| crystal | system | functional | remark | C_Q (e²qQ/h) of ⁶⁷Zn [MHz] |
|---|---|---|---|---|
| amorphous gallium zinc oxide with an atomic Ga:Zn ratio of 1:5 | Zn atom (bonded to 4 O; 3.69 Å from the defect) at an O vacancy (charge 0; the missing O was bonded to 1 Ga and 3 Zn; nearest metals Ga at 1.4 Å, Zn at 1.7 Å, Zn at 2.0 Å, Zn at 2.3 Å and Zn at 3.4 Å) | HSE06 on r2SCAN geometries | such values missed their lab check; a learned potential made the glass | 22.1 |
| amorphous indium zinc oxide with an atomic In:Zn ratio of 1:2 | Zn atom (bonded to 4 O; to 5 O without the defect; 2.35 Å from the defect) at an O vacancy holding two H (charge +2; as one H on metal and a hydroxyl; the missing O was bonded to 2 In and 2 Zn; nearest metals Zn at 1.9 Å, In at 2.4 Å, Zn at 2.7 Å, In at 2.7 Å and Zn at 3.1 Å) | HSE06 on r2SCAN geometries | such values missed their lab check; a learned potential made the glass | 21.0 |